Computed values

| compound | symmetry | system | method | remark | result |
|---|---|---|---|---|---|
| [Ni(CH₂N₅)₂(H₂O)₄] = [Ni(CH₂N₅)₂(OH)(H₂O)₃]⁻ + H⁺ in aqueous solution | - | ligand, in any protonation state: 5-aminotetrazolate | r2SCAN-D4/SMD//B3LYP-D4 with no outer waters and a literature proton hydration energy | the same calculation in ωB97M-V/SMD missed its lab check; the method's mean absolute error on like measurements is 4.0 log units; a species may have a lower form | pKa value at 25 °C 14.1 |
| wurtzite GaN | P63mc | Mn on Ga's site next to a vacancy of N, net spin 5 μB at charge 0 and 4 μB at charge -1 | r2SCAN | such values missed their lab check | lattice relaxation energy in charge state 0, starting from the relaxed structure of charge state -1 0.67 eV; Huang–Rhys S of the final charge state 0 after a vertical transition at the geometry of charge state -1 24; effective phonon energy ħΩ in charge state 0, along the 0/-1 configuration coordinate 24 meV; lattice relaxation energy in charge state -1, starting from the relaxed structure of charge state 0 0.65 eV; Huang–Rhys S of the final charge state -1 after a vertical transition at the geometry of charge state 0 21; effective phonon energy ħΩ in charge state -1, along the 0/-1 configuration coordinate 26 meV |
| CuAu | P4/mmm, #123 | (111) cleavage, L10 structure, cut between atomic planes 2.23 Å apart, with Cu and Au outermost on both sides | r2SCAN | - | rigid-body separation energy E_sep at a crack opening of 0.15 Å 0.085 J/m^2; rigid-body separation energy E_sep at a crack opening of 0.3 Å 0.280 J/m^2; rigid-body separation energy E_sep at a crack opening of 0.45 Å 0.517 J/m^2; rigid-body separation energy E_sep at a crack opening of 0.6 Å 0.758 J/m^2; rigid-body separation energy E_sep at a crack opening of 0.8 Å 1.054 J/m^2; rigid-body separation energy E_sep at a crack opening of 1.05 Å 1.362 J/m^2 |
| amorphous ternary oxide containing gallium and zinc in a mole ratio of 2 to 1 | - | Ga atom (bonded to 4 O; 3.31 Å from the defect) at an O vacancy (charge 0; the missing O was bonded to 2 Ga and 1 Zn; nearest metals Ga at 1.4 Å, Ga at 1.6 Å, Zn at 2.4 Å, Ga at 3.1 Å and Ga at 3.3 Å) | r2SCAN | such values missed their lab check; a learned potential made the glass | ⁷¹Ga C_Q -15.9 MHz; EFG asymmetry parameter η 0.30 |
| Nb | Im3̄m, #229 | in tension along [111], other stresses relaxed | PBEsol | - | tensile Cauchy stress σ at a strain of 1% 0.59 GPa; tensile Cauchy stress σ at a strain of 2.5% 1.40 GPa; tensile Cauchy stress σ at a strain of 3.8% 1.78 GPa; tensile Cauchy stress σ at a strain of 5% 2.14 GPa; tensile Cauchy stress σ at a strain of 7.5% 4.42 GPa; tensile Cauchy stress σ at a strain of 10% 7.44 GPa |
| (001)-oriented polar orthorhombic Hf₀.₅Zr₀.₅O₂ (space group Pca2_1) between short-circuited titanium-terminated TiN(111) electrodes | - | 8 cation planes thick, ordered alloy, rock-salt TiN strained to fit the film, abrupt single-domain model, polarization counted from cubic fluorite, with Nb in place of all the outermost cations and 1/2 O added for each outermost cation at its top interface, polarized toward the top interface | PBEsol with a finer k-mesh on r2SCAN+rVV10 geometries | the same calculation in HSE06 missed its lab check | electron barrier height for polarization directed away from the interface 0.80 eV; n-type Schottky barrier with polarisation pointing towards the interface 1.14 eV; hole injection barrier at the electrode from which the polarization points away 3.25 eV; hole SBH at the interface on the head side of the polarization vector 2.91 eV |
| the aqueous cleavage of the Si-O bond of SiF3-OSi(OH)3 (a cluster model of SiO2) by F⁻ | - | 2 further explicit waters, etchant at 1 mol/L, associative path | r2SCAN-D4/SMD//B3LYP-D4 | this method missed its lab check; no saddle was found, so a constrained structure stands in for it | ΔG_TS1 relative to the sum of the isolated reactants (Si–F bond making, T = 25 °C) -6.6 kJ/mol |
| zinc-blende GaP | F-43m | Te on P's site next to a vacancy of Ga, charge +1, spin 3/2, about C3v symmetry, nucleus: Ga with 4 P at 2.35 to 2.36 Å, 2.35 Å from the atom with the most spin, mean of 6 alike | r2SCAN on HSE06 geometries | the ground state is unsure; the isotropic part lacks core polarization; in a test radical the isotropic part was over 25% off the all-electron value | Fermi contact term for ⁶⁹Ga -18.2 MHz; dipolar hyperfine coupling T(⁶⁹Ga) (A∥ = A_iso + 2T) 0.93 MHz |
| amorphous ternary oxide containing indium and zinc in a mole ratio of 1 to 5 | - | H atom (of a hydroxyl; nearest O at 0.995 and 1.79 Å; its O has Zn at 2.07 Å (which has 4 O), In at 2.15 Å (5 O), In at 2.35 Å (6 O)) at an O vacancy holding two H (charge +2; as one H on metal and a hydroxyl; the missing O was bonded to 2 In and 2 Zn; nearest metals Zn at 1.8 Å, In at 2.4 Å, In at 2.4 Å, Zn at 2.8 Å and Zn at 3.6 Å) | LAK on r2SCAN geometries | such values missed their lab check, which had only other elements; a learned potential made the glass | ²H quadrupole coupling constant C_Q 0.203 MHz; EFG asymmetry parameter η 0.05 |
| diamond-cubic Ge | - | lattice vacancy adjacent to indium at a substitutional site (VGe–InGe), at the measured lattice, charge -2, spin 1/2, about C2h symmetry, nucleus: Ge with 3 Ge at 2.46 to 2.49 Å and 1 In at 2.83 Å, 3.74 Å from the atom with the most spin, mean of 2 alike | r2SCAN on HSE06 geometries | probably depends on the cell's size; sensitive to the k-mesh; rough, as it's sensitive to the k-mesh; the isotropic part lacks core polarization | ⁷³Ge isotropic HF parameter a 6.39 MHz; anisotropic ⁷³Ge hyperfine coupling constant b (A∥ = a + 2b) 0.16 MHz |
| amorphous 1:1:2 indium-gallium-zinc oxide | - | O atom (neighbours Ga at 1.82 Å (which has 3 O), Zn at 1.96 Å (4 O), In at 2.02 Å (4 O); 2.8 Å from the defect) at an O vacancy with one H 2.2 Å away (charge 0; as H on metal; the missing O was bonded to 2 Ga and 1 Zn; the metals nearest to the vacant site are Ga at 1.9 Å, Zn at 2.5 Å, Ga at 2.7 Å, Zn at 3.1 Å and Zn at 3.2 Å) | HSE06 on r2SCAN geometries | not checked against measurements; a learned potential made the glass; this form is never the stable one in HSE06 | ¹⁷O isotropic hyperfine coupling constant -44.3 MHz; smallest-magnitude ¹⁷O A-tensor principal component -34.2 MHz; ¹⁷O hyperfine coupling A_yy (intermediate-magnitude principal value) -34.8 MHz; oxygen-17 principal hyperfine parameter A of largest magnitude -63.9 MHz |
| gaseous GaMe2(StBu) | - | name: (tert-butanethiolato)dimethylgallium | binary-encounter-Bethe (BEB) theory on Hartree-Fock orbitals with an ωB97M-V threshold | this method missed its lab check | maximum total electron ionization cross section σ_max 23.1 Å² |
| ZrSi₂ | Cmcm, #63 | C49 structure, axes c < a < b, in shear on (010) along [001], other stresses relaxed | PBEsol | - | shear stress based on instantaneous area at a shear strain γ of 19.2% 15.1 GPa; shear stress based on instantaneous area at a shear strain γ of 21% 13.7 GPa |
| amorphous In-Ga oxide (In:Ga = 1:1) | - | O atom (bonded to 2 In and 1 Ga; 3.06 Å from the defect) at interstitial H (charge +1; as a hydroxyl; nearest metals In at 2.5 Å, Ga at 2.7 Å, In at 2.7 Å, In at 2.8 Å and Ga at 2.9 Å) | LAK on r2SCAN geometries | such values missed their lab check; a learned potential made the glass | ¹⁷O QCC (C_Q) 4.48 MHz |
| clean (110) face of TiO₂ in the rutile structure | - | F atom (in F4Mo; bonded to Mo; F-Mo 1.91 Å) of reacted MoF6 (split into F4MoO (with O from the slab, on O and Ti) and 2 × F (on Ti)), coverage 0.87 per nm² | r2SCAN on r2SCAN+rVV10 geometries | other products may be lower | net Bader charge of the fluorine atom in the ground state -0.63 e; Bader charge of F with the core hole (hole charge included) 0.03 e; adsorbate Bader electron gain in the core-hole state (overstates charge transfer) 0.36 |
| O diffusion along the coincidence interface of Rh(111) with TiN(001) | - | matched at 16:11 surface cells, rotated by 4.3°, TiN strained by 2.4% and -0.8% | PBEsol | the same calculation in r2SCAN missed its lab check; an idealized interface | Arrhenius activation energy for diffusion along [1̄01], including any point-defect formation term 1.55 eV; Arrhenius activation energy for diffusion along [12̄1], including any point-defect formation term 1.55 eV; minimum activation energy over directions, referenced to bulk diffusion 0.07 eV; Q_gb − Q_v + E_seg (minimum over directions, E_seg < 0 for segregation) -2.02 eV |